Simulation summary

| compound | case | functional | remark | EB(Ti 2p3/2) (adsorbate-free surface E_vac = 0, calibrated to one experimental line) [eV] |
|---|---|---|---|---|
| hydroxylated (001) surface of anatase TiO2 with 4.7 terminal OH groups per nm² | surface Ti atom (bonded to 5 O, and to O of the adsorbate; 1.5 Å below the adsorbate-free surface's top heavy atom) beside the adsorbed product of the step O-Ti(OtBu)3* + H2O → O-Ti(OH)(OtBu)2* + tBuOH (earlier: Ti(OtBu)4 binds at O-H and loses OtBu as tBuOH), surface concentration Γ = 0.78 nm⁻² | r2SCAN ΔSCF on r2SCAN+rVV10 geometries | its lab check passed, but had no case like this; the real surface's full reconstruction is left out; its calibration, in a metal, may not carry over; the product may have lower forms; less sure for a transition metal in a compound | 463.40 |